TiN(100) (clean surface), full inhibitor layer of imidazole (bound by imidazole → C3H3N2* + ½ H2), 1.78 nm² cell, 3.9 molecules per nm² by r²SCAN+rVV10 (remark: this method missed its lab check on layers' densities and losses) => mean reaction energy per molecule -1.14 eV, reaction energy of putting back the most weakly held molecule -1.35 eV
bare ruthenium(0001), full inhibitor layer of butylphosphonic acid (bound by BuPO3H2 → PC4H10O3* + ½ H2), 1.57 nm² cell, 5.7 molecules per nm² by RPBE//r²SCAN+rVV10 (remark: r2SCAN+rVV10 missed its lab check on layers' densities and losses) => mean reaction energy per molecule 0.28 eV, reaction energy of putting back the most weakly held molecule 0.70 eV
bare Mo(110), full inhibitor layer of butanethiol (bound by BuSH → C4H9S* + ½ H2), 1.54 nm² cell, 5.9 molecules per nm² by optB88-vdW//r²SCAN+rVV10 (remark: r2SCAN+rVV10 missed its lab check on layers' densities and losses) => mean reaction energy per molecule -2.61 eV, reaction energy of putting back the most weakly held molecule -2.44 eV
a-SiO₂ (4.1 OH/nm²), full inhibitor layer of octylphosphonic acid (bound by OctPO3H2 + OH* → PC8H18O3* + H2O), 1.45 nm² cell, 4.1 molecules per nm² by rev-vdW-DF2//r²SCAN+rVV10 (remark: r2SCAN+rVV10 missed its lab check on layers' densities and losses; one patch of a glass that a learned potential made; the slab has a lower form) => mean reaction energy per molecule -0.74 eV, reaction energy of putting back the most weakly held molecule -0.72 eV
a-Al₂O₃ (7.2 OH/nm²), full inhibitor layer of butylphosphonic acid (bound by BuPO3H2 + OH* → PC4H10O3* + H2O), 1.11 nm² cell, 5.4 molecules per nm² by r²SCAN+rVV10 (remark: this method missed its lab check on layers' densities and losses; one patch of a glass that a learned potential made; the slab has a lower form) => mean reaction energy per molecule -1.20 eV, reaction energy of putting back the most weakly held molecule -1.30 eV
amorphous HfO2 with 6.7 OH per nm², full inhibitor layer of hexamethyldisilazane (bound by SiMe3(NHSiMe3) + H* → SiC3H9* + SiC3H11N), 1.19 nm² cell, 2.5 molecules per nm² by ωB97M-V//r²SCAN+rVV10 (remark: r2SCAN+rVV10 missed its lab check on layers' densities and losses; one patch of a glass that a learned potential made; this layer may not form) => mean reaction energy per molecule -0.77 eV, reaction energy of putting back the most weakly held molecule -0.62 eV
amorphous Si₃N₄ film surface with NH₂ and NH site densities of 4.3 and 4.3 nm⁻², respectively, full inhibitor layer of methanethiol (bound by MeSH + NH2* → CH3S* + NH3), 1.16 nm² cell, 3.4 molecules per nm² by r²SCAN+rVV10 (remark: this method missed its lab check on layers' densities and losses; one patch of a glass that a learned potential made; the slab has a lower form; this layer may not form) => mean reaction energy per molecule -0.10 eV, reaction energy of putting back the most weakly held molecule 0.02 eV
bare platinum(111), full inhibitor layer of trimethoxy(propyl)silane (bound by Si(nPr)(OMe)3 → SiC6H15O3* + ½ H2), 1.67 nm² cell, 1.8 molecules per nm² by RPBE//r²SCAN+rVV10 (remark: r2SCAN+rVV10 missed its lab check on layers' densities and losses) => mean reaction energy per molecule 1.58 eV, reaction energy of putting back the most weakly held molecule 1.90 eV
bare W(110), full inhibitor layer of butanethiol (bound by BuSH → C4H9* + S* + ½ H2), 1.48 nm² cell, 2.7 molecules per nm² by r²SCAN+rVV10 (remark: this method missed its lab check on layers' densities and losses; the first product reacted further; this form may be reached only by further steps) => mean reaction energy per molecule -4.42 eV, reaction energy of putting back the most weakly held molecule -4.05 eV
bare copper(111), full inhibitor layer of ethanol (bound by EtOH → C2H5O* + ½ H2), 1.48 nm² cell, 4.7 molecules per nm² by rev-vdW-DF2//r²SCAN+rVV10 (remark: r2SCAN+rVV10 missed its lab check on layers' densities and losses) => mean reaction energy per molecule -0.23 eV, reaction energy of putting back the most weakly held molecule -0.11 eV
amorphous Ta2O5 with 4.7 OH per nm², full inhibitor layer of butanethiol (bound by BuSH + OH* → C4H9S* + H2O), 1.27 nm² cell, 3.1 molecules per nm² by r²SCAN+rVV10 (remark: this method missed its lab check on layers' densities and losses; one patch of a glass that a learned potential made; the full layer is unfavourable at 200 °C and 100 Pa; the slab has a lower form) => mean reaction energy per molecule -0.02 eV, reaction energy of putting back the most weakly held molecule -0.07 eV
native oxide of molybdenum, modeled as amorphous MoO₃ with 4.1 OH per nm², full inhibitor layer of butylphosphonic acid (bound by BuPO3H2 + OH* → PC4H10O3* + H2O), 1.46 nm² cell, 3.4 molecules per nm² by rev-vdW-DF2//r²SCAN+rVV10 (remark: r2SCAN+rVV10 missed its lab check on layers' densities and losses; one patch of a glass that a learned potential made; sensitive to the site; some protons have moved) => mean reaction energy per molecule -0.68 eV, reaction energy of putting back the most weakly held molecule -0.73 eV